transition-state theory on optB88-vdW//r²SCAN+rVV10 predicts that the reaction N-H* + HfCp(NMe2)3 → N-Hf(C5H5)(NMe2)2* + HNMe2 (HfCp(NMe2)3 = (cyclopentadienyl)tris(dimethylamido)hafnium) on a-Si3N4 with 4.3 F/nm² and 4.3 NH/nm² (1.16 nm² supercell, gas pressure 10 Pa) (remark: r2SCAN+rVV10 missed its lab check on sticking probabilities; crowded by its periodic images; its edge-sharing tetrahedra may be unusually reactive; one patch of a glass that a learned potential made; other bonds change too; the adsorbed molecule has a nearly broken bond; the slab has a lower form) has a log10 of the net rate per site in s⁻¹, ignoring competing reactions (150 °C) of -0.3, a log10 of the net rate per site in s⁻¹, ignoring competing reactions (250 °C) of -1.4, a log10 of the net rate per site in s⁻¹, ignoring competing reactions (350 °C) of -2.1 and a log10 of the net rate per site in s⁻¹, ignoring competing reactions (450 °C) of -2.6.

transition-state theory on rev-vdW-DF2//r²SCAN+rVV10 predicts that the reaction MoO2Cl2 → MoO2Cl* + Cl* at a full inhibitor layer of CF3COOH (bound by CF3COOH → C2OF3* + O* + ½ H2; 3.9 per nm²), less one molecule per cell, on clean Mo(110) (1.54 nm² supercell, gas pressure 10 Pa) (remark: not checked against measurements; no saddle was found; the product can fall back, so it assumes a further step that takes 1 s; the products lie above the transition state; with estimated vibrations) has a log10 of the net rate per site in s⁻¹, ignoring competing reactions (250 °C) of -5.1, a log10 of the net rate per site in s⁻¹, ignoring competing reactions (400 °C) of -4.9 and a log10 of the net rate per site in s⁻¹, ignoring competing reactions (550 °C) of -6.5.

transition-state theory on r²SCAN+rVV10 predicts that the reaction N-H* + Si3H8 → N-SiH2(SiH3)* + SiH4 on amorphous Si2N2O with surface coverages of 1.7 nm⁻² for NH2, 3.4 nm⁻² for OH and 3.4 nm⁻² for NH (1.18 nm² supercell, gas pressure 10 Pa) (remark: this method missed its lab check on sticking probabilities; its edge-sharing tetrahedra may be unusually reactive; one patch of a glass that a learned potential made; the slab has a lower form; with estimated vibrations) has a log10 of the net rate per site in s⁻¹, ignoring competing reactions (150 °C) of -15.4, a log10 of the net rate per site in s⁻¹, ignoring competing reactions (250 °C) of -12.7, a log10 of the net rate per site in s⁻¹, ignoring competing reactions (350 °C) of -10.8 and a log10 of the net rate per site in s⁻¹, ignoring competing reactions (450 °C) of -9.5.

transition-state theory on rev-vdW-DF2//r²SCAN+rVV10 gives the reaction Ru(PhEt)(Et-chd) → Ru(PhEt)* + Et-chd* (Ru(PhEt)(Et-chd) = (1-ethyl-1,4-cyclohexadiene)(ethylbenzene)ruthenium) at a full inhibitor layer of bis(dimethylamino)dimethylsilane (bound by SiMe2(NMe2)2 → SiC4H12N* + C2H6N*; 1.1 per nm²) on bare TiN(100) (1.78 nm² cell, gas at 10 Pa) (remark: not checked against measurements; a by-product's leaving isn't counted; a spectator ligand has slipped on or left its metal; a structure isn't fully relaxed; from a constrained structure, not a true saddle; its electronic state is in doubt; with estimated vibrations) a log10 of the net rate per site in s⁻¹, ignoring competing reactions (150 °C) of -28.6, a log10 of the net rate per site in s⁻¹, ignoring competing reactions (250 °C) of -23.4 and a log10 of the net rate per site in s⁻¹, ignoring competing reactions (350 °C) of -19.8.

transition-state theory on rev-vdW-DF2//r²SCAN+rVV10 predicts that the reaction Mo(NtBu)2(NMe2)2 → Mo(NtBu)2(NMe2)* + NMe2* (Mo(NtBu)2(NMe2)2 = bis(tert-butylimido)bis(dimethylamido)molybdenum) at a full inhibitor layer of bis(dimethylamino)dimethylsilane (bound by SiMe2(NMe2)2 → SiC4H12N* + C2H6N*; 1.3 per nm²) on clean W(110) (1.48 nm² supercell, gas pressure 10 Pa) (remark: not checked against measurements; a product has no bond to the surface, and might desorb; the inhibitors move aside, over an unknown barrier; with estimated vibrations) has a log10 of the net rate per site in s⁻¹, ignoring competing reactions (150 °C) of -39.4, a log10 of the net rate per site in s⁻¹, ignoring competing reactions (250 °C) of -33.1 and a log10 of the net rate per site in s⁻¹, ignoring competing reactions (350 °C) of -28.8.

transition-state theory on HSE06-D3(BJ)//r²SCAN+rVV10 gives the reaction O-H* + RuO4 → O-RuO3(OH)* at a full inhibitor layer of (dimethylamino)trimethylsilane (bound by SiMe3(NMe2) + H* → SiC3H9* + C2H7N; 2.8 per nm²), less one molecule per cell, on a-SiO2 (4.1 OH/nm²) (1.45 nm² supercell, gas pressure 10 Pa) (remark: not checked against measurements; its electronic state is in doubt; one patch of a glass that a learned potential made; the product can fall back, so it assumes a further step that takes 1 s; the slab has a lower form; with estimated vibrations) a log10 of the net rate per site in s⁻¹, ignoring competing reactions (150 °C) of -22.2, a log10 of the net rate per site in s⁻¹, ignoring competing reactions (250 °C) of -20.3 and a log10 of the net rate per site in s⁻¹, ignoring competing reactions (350 °C) of -19.0.

transition-state theory on r²SCAN+rVV10 predicts that the reaction [C2H3O2]* + Ru(EtCp)2 → EtCp* + [C2H3O2]Ru(EtCp)* (Ru(EtCp)2 = bis(ethylcyclopentadienyl)ruthenium) at a full inhibitor layer of acetic acid (bound by AcOH + OH* → C2H3O2* + H2O; 5.7 per nm²) on (0001) surface of wurtzite CoO bearing 5.7 bridging OH groups per square nanometre, representing cobalt native oxide (1.40 nm² supercell, gas pressure 10 Pa) (remark: not checked against measurements; from a constrained structure, not a true saddle; the final products' energy is unknown; with estimated vibrations) has a log10 of the net rate per site in s⁻¹, ignoring competing reactions (150 °C) of -46.7, a log10 of the net rate per site in s⁻¹, ignoring competing reactions (250 °C) of -38.0 and a log10 of the net rate per site in s⁻¹, ignoring competing reactions (350 °C) of -32.1.

transition-state theory on HSE06-D3(BJ)//r²SCAN+rVV10 gives the reaction O-H* + HfCp2Me2 → O-Hf(C5H5)Me2* + CpH (HfCp2Me2 = bis(cyclopentadienyl)dimethylhafnium) at a full inhibitor layer of butanethiol (bound by BuSH + OH* → C4H9S* + H2O; 3.3 per nm²) on a-HfO2 (6.7 OH/nm²) (1.19 nm² supercell, gas pressure 10 Pa) (remark: not checked against measurements; a surface atom is drawn up, over an unknown barrier; an unconfirmed saddle; one patch of a glass that a learned potential made; the separated products may be too high; with estimated vibrations) a log10 of the net rate per site in s⁻¹, ignoring competing reactions (150 °C) of -28.3, a log10 of the net rate per site in s⁻¹, ignoring competing reactions (250 °C) of -23.4 and a log10 of the net rate per site in s⁻¹, ignoring competing reactions (350 °C) of -20.1.

transition-state theory on optB88-vdW//r²SCAN+rVV10 predicts that the reaction Ru(tmm)(CO)3 → Ru(tmm)(CO)2* + CO* (Ru(tmm)(CO)3 = tricarbonyl(trimethylenemethane)ruthenium) at a full inhibitor layer of methanethiol (bound by MeSH → CH3S* + ½ H2; 6.1 per nm²), less one molecule per cell, on clean Cu(111) (1.48 nm² supercell, gas pressure 10 Pa) (remark: not checked against measurements; a spectator ligand has slipped on or left its metal; an unconfirmed saddle; the inhibitors move aside, over an unknown barrier; the product can fall back, so it assumes a further step that takes 1 s; the top may be a constrained point on the way into the layer; with estimated vibrations) has a log10 of the net rate per site in s⁻¹, ignoring competing reactions (150 °C) of -25.2, a log10 of the net rate per site in s⁻¹, ignoring competing reactions (250 °C) of -22.9 and a log10 of the net rate per site in s⁻¹, ignoring competing reactions (350 °C) of -21.4.

transition-state theory on rev-vdW-DF2//r²SCAN+rVV10 gives the reaction Si-H* + Ge2H6 → Si-GeH2(GeH3)* + H2 on Si0.5Ge0.5(100)-(2×1), with one H on each dimer atom (1.22 nm² cell, gas at 10 Pa) (remark: this method missed its lab check on sticking probabilities; one random arrangement of the alloy; with estimated vibrations) a log10 of the net rate per site in s⁻¹, ignoring competing reactions (150 °C) of -18.7, a log10 of the net rate per site in s⁻¹, ignoring competing reactions (250 °C) of -15.0, a log10 of the net rate per site in s⁻¹, ignoring competing reactions (350 °C) of -12.4 and a log10 of the net rate per site in s⁻¹, ignoring competing reactions (450 °C) of -10.6.

transition-state theory on HSE06-D3(BJ)//r²SCAN+rVV10 predicts that the reaction Ru(tmm)(CO)3 → Ru(tmm)(CO)2* + CO (Ru(tmm)(CO)3 = tricarbonyl(trimethylenemethane)ruthenium) at a full inhibitor layer of trimethoxy(propyl)silane (bound by Si(nPr)(OMe)3 + H* → SiC5H13O2* + CH4O; 2.0 per nm²), less one molecule per cell, on amorphous WO3 with an OH density of 4.1 nm⁻², as a model of native W oxide (1.46 nm² supercell, gas pressure 10 Pa) (remark: not checked against measurements; a structure isn't fully relaxed; from a constrained structure, not a true saddle; one patch of a glass that a learned potential made; with estimated vibrations) has a log10 of the net rate per site in s⁻¹, ignoring competing reactions (150 °C) of -17.2, a log10 of the net rate per site in s⁻¹, ignoring competing reactions (250 °C) of -14.1 and a log10 of the net rate per site in s⁻¹, ignoring competing reactions (350 °C) of -11.9.

transition-state theory on optB88-vdW//r²SCAN+rVV10 gives the reaction Mo(cht)(CO)3 → Mo(cht)(CO)2* + CO (Mo(cht)(CO)3 = tricarbonyl(cycloheptatriene)molybdenum) at a full inhibitor layer of (dimethylamino)trimethylsilane (bound by SiMe3(NMe2) + H* → SiC3H9* + C2H7N; 2.7 per nm²), less one molecule per cell, on a-Al2O3 (7.2 OH/nm²) (1.11 nm² supercell, gas pressure 10 Pa) (remark: not checked against measurements; an unconfirmed saddle; one patch of a glass that a learned potential made; the slab has a lower form; with estimated vibrations) a log10 of the net rate per site in s⁻¹, ignoring competing reactions (150 °C) of -8.2, a log10 of the net rate per site in s⁻¹, ignoring competing reactions (250 °C) of -7.2 and a log10 of the net rate per site in s⁻¹, ignoring competing reactions (350 °C) of -6.5.

transition-state theory on r²SCAN+rVV10 gives the reaction O-H* + MoCl5 → O-MoCl4* + HCl on hydroxylated (-111) surface of monoclinic ZrO2, with 4.5 bridging OH groups per nm² (1.33 nm² supercell, gas pressure 10 Pa) (remark: this method missed its lab check on sticking probabilities; a lower path may exist; includes a rearrangement of the surface; with estimated vibrations) a log10 of the net rate per site in s⁻¹, ignoring competing reactions (150 °C) of -1.4, a log10 of the net rate per site in s⁻¹, ignoring competing reactions (250 °C) of 1.3, a log10 of the net rate per site in s⁻¹, ignoring competing reactions (350 °C) of 3.1 and a log10 of the net rate per site in s⁻¹, ignoring competing reactions (450 °C) of 3.9.

transition-state theory on r²SCAN+rVV10 gives the reaction Hf(NMe2)4 → C8H23HfN4* + H* (by C-H scission; Hf(NMe2)4 = tetrakis(dimethylamido)hafnium) at a full inhibitor layer of methanethiol (bound by MeSH → CH3S* + ½ H2; 6.3 per nm²), less one molecule per cell, on clean Ru(0001) (1.57 nm² supercell, gas pressure 10 Pa) (remark: not checked against measurements; assumes that the H is carried off; the inhibitors move aside, over an unknown barrier; with estimated vibrations) a log10 of the net rate per site in s⁻¹, ignoring competing reactions (150 °C) of -6.3, a log10 of the net rate per site in s⁻¹, ignoring competing reactions (250 °C) of -6.3 and a log10 of the net rate per site in s⁻¹, ignoring competing reactions (350 °C) of -6.4.

transition-state theory on ωB97M-V//r²SCAN+rVV10 predicts that the reaction Si-H* + HfCp2Me2 → Si-Me* + HfH(C5H5)2Me (HfCp2Me2 = bis(cyclopentadienyl)dimethylhafnium) on H/Si(100)-(2×1) at one H per dimer atom (1.18 nm² supercell, gas pressure 10 Pa) (remark: r2SCAN+rVV10 missed its lab check on sticking probabilities; with estimated vibrations) has a log10 of the net rate per site in s⁻¹, ignoring competing reactions (150 °C) of -10.3, a log10 of the net rate per site in s⁻¹, ignoring competing reactions (250 °C) of -8.9, a log10 of the net rate per site in s⁻¹, ignoring competing reactions (350 °C) of -7.9 and a log10 of the net rate per site in s⁻¹, ignoring competing reactions (450 °C) of -7.1.

transition-state theory on optB88-vdW//r²SCAN+rVV10 predicts that the reaction [C2H3O2]* + Ru(tmm)(CO)3 → [C2H3O2]Ru(tmm)(CO)2* + CO (Ru(tmm)(CO)3 = tricarbonyl(trimethylenemethane)ruthenium) at a full inhibitor layer of acetic acid (bound by AcOH → C2H3O2* + H*; 3.2 per nm²), less one molecule per cell, on clean C54-TiSi2(001) (1.57 nm² supercell, gas pressure 10 Pa) (remark: not checked against measurements; an unconfirmed saddle; its electronic state is in doubt; the slab has a lower form; with estimated vibrations) has a log10 of the net rate per site in s⁻¹, ignoring competing reactions (150 °C) of -7.5, a log10 of the net rate per site in s⁻¹, ignoring competing reactions (250 °C) of -6.5 and a log10 of the net rate per site in s⁻¹, ignoring competing reactions (350 °C) of -5.8.

transition-state theory on optB88-vdW//r²SCAN+rVV10 gives the reaction HfCl4 → HfCl3* + Cl* on Co(0001)-(1×1)-H with H in fcc sites (0.84 nm² supercell, gas pressure 10 Pa) (remark: r2SCAN+rVV10 missed its lab check on sticking probabilities; a higher saddle may lie on the way; another reaction may be faster; the product can fall back, so it assumes a further step that takes 1 s) a log10 of the net rate per site in s⁻¹, ignoring competing reactions (150 °C) of -18.9, a log10 of the net rate per site in s⁻¹, ignoring competing reactions (250 °C) of -17.7, a log10 of the net rate per site in s⁻¹, ignoring competing reactions (350 °C) of -16.9 and a log10 of the net rate per site in s⁻¹, ignoring competing reactions (450 °C) of -16.4.

transition-state theory on r²SCAN+rVV10 predicts that the reaction Ru(tmm)(CO)3 → Ru(tmm)(CO)2* + CO (Ru(tmm)(CO)3 = tricarbonyl(trimethylenemethane)ruthenium) at a full inhibitor layer of (dimethylamino)trimethylsilane (bound by SiMe3(NMe2) + H* → SiC3H9* + C2H7N; 3.9 per nm²), less one molecule per cell, on a-Ta2O5 (4.7 OH/nm²) (1.27 nm² supercell, gas pressure 10 Pa) (remark: not checked against measurements; one patch of a glass that a learned potential made; the slab has a lower form; with estimated vibrations) has a log10 of the net rate per site in s⁻¹, ignoring competing reactions (150 °C) of -20.7, a log10 of the net rate per site in s⁻¹, ignoring competing reactions (250 °C) of -16.9 and a log10 of the net rate per site in s⁻¹, ignoring competing reactions (350 °C) of -14.3.

transition-state theory on r²SCAN+rVV10 gives the reaction Ru(tmm)(CO)3 → Ru(tmm)(CO)2* + CO (Ru(tmm)(CO)3 = tricarbonyl(trimethylenemethane)ruthenium) at a full inhibitor layer of ethanol (bound by EtOH + OH* → C2H5O* + H2O; 4.1 per nm²), less one molecule per cell, on a-TiO2 (4.1 OH/nm²) (1.46 nm² supercell, gas pressure 10 Pa) (remark: not checked against measurements; an unconfirmed saddle; one patch of a glass that a learned potential made; with estimated vibrations) a log10 of the net rate per site in s⁻¹, ignoring competing reactions (150 °C) of -14.6, a log10 of the net rate per site in s⁻¹, ignoring competing reactions (250 °C) of -12.0 and a log10 of the net rate per site in s⁻¹, ignoring competing reactions (350 °C) of -10.2.